DFT results

According to DFT-r2SCAN, Pd4SnPb (space group Pmn2_1) (remark: doubtful: it includes the strain energy of another functional's geometry) has an energy of mixing ΔE_mix (reference states: Pd2Sn and Pd2Pb, both in space group Pnma) of 10.35 meV/atom.
At the DFT-PBEsol level, a neutral platinum vacancy in Ca3Pt2Rh2Ge4 (space group Immm) (33-atom cell) shows an electronic DOS in a window of about ±0.4 eV centered on the Fermi energy of 0.422 states/eV per atom.
At the r2SCAN+rVV10 level, a chlorine-for-selenium substitution in ordered PbS0.75Se0.25 (space group Pmmm) (1 in 4) (remark: doubtful: it includes the strain energy of another functional's geometry) shows a ΔE_sub of -0.21 eV.
According to DFT-HSE06, an indium-for-gold substitution in L10 AuCu (1 in 16) (remark: doubtful: it relaxed to a cell whose proportions differ from the given one's by over 8%) has a ΔE_sub of -0.10 eV.